According to r²SCAN, Nb₄N₃ in R-3m has a theoretical density of 8.183 g/cc, a mean nearest-neighbour (NN) spacing of 2.182 angstrom, a lattice parameter a of 3.104 angstrom, a c-axis length of 30.18 angstrom and a first-shell ⟨d⟩ at the Nb site of 2.196 angstrom. In experiments on NbN0.75 (alloy, tetragonal, I4/mmm), the density is 8.32 g/cm³ (300 K, 42.9 at.% N).
At the r²SCAN level, ZnCd2S2Se in Imm2 shows a theoretical density of 4.912 g/cc, a mean nearest-neighbour (NN) spacing of 2.473 angstrom, a lattice parameter a of 4.065 angstrom, a lattice constant b of 4.101 angstrom, a c-axis length of 17.57 angstrom and a mean Zn-site bond distance (CN = 4) of 2.420 angstrom.
According to r²SCAN, IrPdMg2 in Fm-3m has a theoretical density of 9.561 g/cc, a mean nearest-neighbour (NN) spacing of 2.696 angstrom, a lattice parameter a of 6.225 angstrom and a mean Mg-site bond distance (CN = 8) of 2.696 angstrom.
According to r²SCAN, Mo₂H in C2/m has a theoretical density of 9.536 g/cc, a mean nearest-neighbour (NN) spacing of 2.016 angstrom, a lattice parameter a of 4.604 angstrom, a lattice constant b of 3.091 angstrom, a c-axis length of 4.781 angstrom and a lattice parameter β (conventional cell) of 99.08 °.
At the r²SCAN level, CdHf₂C in R-3m shows a theoretical density of 11.45 g/cc, a mean nearest-neighbour (NN) spacing of 2.482 angstrom, a lattice parameter a of 3.281 angstrom, a c-axis length of 22.46 angstrom and a mean Cd-site bond distance (CN = 12) of 3.212 angstrom.
At the r²SCAN level, TiHfTaGe6 in P2 shows a theoretical density of 9.473 g/cc, a mean nearest-neighbour (NN) spacing of 2.676 angstrom, a lattice parameter a of 4.980 angstrom, a lattice constant b of 6.852 angstrom, a c-axis length of 4.990 angstrom and a lattice parameter β (conventional cell) of 119.8 °.
At the r²SCAN level, Al₃Zn₃Cu₃NiCo₂ in Cmm2 shows a theoretical density of 7.328 g/cc, a mean nearest-neighbour (NN) spacing of 2.473 angstrom, a lattice parameter a of 4.125 angstrom, a lattice constant b of 12.37 angstrom, a c-axis length of 5.723 angstrom and a mean Ni–neighbor distance (8 nearest neighbors) of 2.482 angstrom.
According to r²SCAN, SrZrNi2 in P4/mmm has a theoretical density of 6.228 g/cc, a mean nearest-neighbour (NN) spacing of 2.769 angstrom, a lattice parameter a of 3.331 angstrom, a c-axis length of 7.118 angstrom and a mean Ni-site bond distance (CN = 5) of 2.656 angstrom.
According to r²SCAN, NaCl-type MgSe has a theoretical density of 4.186 g/cc, a mean nearest-neighbour (NN) spacing of 2.736 angstrom, a lattice parameter a of 5.472 angstrom and a shortest Mg nearest-neighbor distance of 2.736 angstrom. In the lab, MgSe (Fm-3m) shows a density of 4.21 g/cm³ (rock salt) and a = 5.45 Å (rock-salt, 298 K).
At the PBEsol level, BaLiSb in P-6m2 shows a theoretical density of 4.777 g/cc, a mean nearest-neighbour (NN) spacing of 3.039 angstrom, a lattice parameter a of 4.762 angstrom, a c-axis length of 4.709 angstrom and a mean Sb-site bond distance (CN = 3) of 2.749 angstrom.
According to PBEsol, Y₂Sc₃N₅ in Immm has a theoretical density of 5.115 g/cc, a mean nearest-neighbour (NN) spacing of 2.272 angstrom, a lattice parameter a of 3.260 angstrom, a lattice constant b of 4.654 angstrom, a c-axis length of 16.38 angstrom and a mean Y-site bond distance (CN = 6) of 2.368 angstrom.
According to r²SCAN, AlPt₂CaSr in Imm2 has a theoretical density of 8.008 g/cc, a mean nearest-neighbour (NN) spacing of 2.765 angstrom, a lattice parameter a of 4.157 angstrom, a lattice constant b of 5.769 angstrom, a c-axis length of 9.421 angstrom and a mean Al-site bond distance (CN = 4) of 2.528 angstrom.